First-principles data

Within HSE06, CuBaSbSe3 (space group P-1) is found to have a calculated widest gap near the Fermi level of 1.286 eV and a calculated gap between filled and empty levels of 1.286 eV.
Within HSE06, an indium dopant on a cadmium site (In_Cd) in Zn3Cd2O5 (space group R-3m) (sublattice concentration 1/8) is found to have a calculated widest gap near the Fermi level of 1.280 eV and a calculated gap between filled and empty levels of 0.000 eV. Measurements on Cd0.4Zn0.6O (alloy, wurtzite, P63mc) find an optical gap of 2.95 eV (direct, electrodeposited polycrystalline film, optical transmission).
Within HSE06, a silicon dopant on an indium site (Si_In) in Ga2In2P3As (space group Amm2) (sublattice concentration 1/8) is found to have a calculated widest gap near the Fermi level of 1.256 eV and a calculated gap between filled and empty levels of 0.000 eV.
A neutral He interstitial in CsLiZrF6 (space group P312) (27-atom cell) was studied in HSE06, where its calculated widest gap near the Fermi level equals 9.091 eV and its calculated gap between filled and empty levels equals 9.091 eV.
Within r2SCAN, neutral antisite germanium on the tellurium sublattice (Ge_Te) (site 4 of 4) in Ge7SSe2Te4 (space group Cm) (periodic cell with 42 atoms) is found to have a calculated widest gap near the Fermi level of 0.214 eV.
Within HSE06, an antimony dopant on a phosphorus site (Sb_P) (next to 4 Al) in Al2GaP3 (space group P6_3mc) (sublattice concentration 1/18) is found to have a calculated widest gap near the Fermi level of 2.035 eV and a calculated gap between filled and empty levels of 2.035 eV.
Within HISS, Y3VO7 (space group C2221) is found to have a calculated widest gap near the Fermi level of 3.688 eV and a calculated gap between filled and empty levels of 3.688 eV.
Within DSH, ZnO (space group R3m) is found to have a calculated widest gap near the Fermi level of 3.630 eV and a calculated gap between filled and empty levels of 3.630 eV. Experimentally, ZnO (phase not stated) has a band gap of 3.37 eV (intrinsic ZnO).
Within HSE06, a bismuth dopant on a sulfur site (Bi_S) in chalcopyrite InCuS2 (space group I-42d) (sublattice concentration 1/16) is found to have a calculated widest gap near the Fermi level of 0.235 eV and a calculated gap between filled and empty levels of 0.000 eV. Measurements on undoped InCuS2 (chalcopyrite, I-42d) find a band gap of 1.5 eV (298 K).
delafossite CuLaO2 (space group R-3m) was studied in B3LYP, where its calculated widest gap near the Fermi level equals 4.471 eV and its calculated gap between filled and empty levels equals 4.471 eV.
A bromine dopant on a sulfur site (Br_S) in HgCd2MgS4 (space group I-42m) (sublattice concentration 1/16) was studied in vdW-DF3-opt1, where its calculated widest gap near the Fermi level equals 0.985 eV and its calculated gap between filled and empty levels equals 0.000 eV.
Within HISS, Ga2Ge2O7 (space group C2/m) is found to have a calculated widest gap near the Fermi level of 5.896 eV and a calculated gap between filled and empty levels of 5.896 eV.
Within DD-r2SCANH, ZnHg2Cd3S6 (space group P3m1) is found to have a calculated widest gap near the Fermi level of 1.563 eV and a calculated gap between filled and empty levels of 1.563 eV.
H substituting for O in AuOCl (space group R-3) (1 in 12) was studied in r2SCANh, where its calculated widest gap near the Fermi level equals 1.111 eV, its calculated gap between filled and empty levels equals 1.111 eV, its net spin moment of the cell equals 1 μB and its largest spin moment on one atom equals 0.297 μB.
A neutral C vacancy in CsCoC4O4 (space group I-4) (40-atom cell) was studied in DD-PBE0, where its calculated widest gap near the Fermi level equals 5.784 eV, its calculated gap between filled and empty levels equals 5.784 eV, its net spin moment of the cell equals 2 μB and its largest spin moment on one atom equals 1.913 μB.
Ge4Sb2Te7 (space group R-3m) was studied in HSE06, where its calculated widest gap near the Fermi level equals 0.616 eV and its calculated gap between filled and empty levels equals 0.616 eV.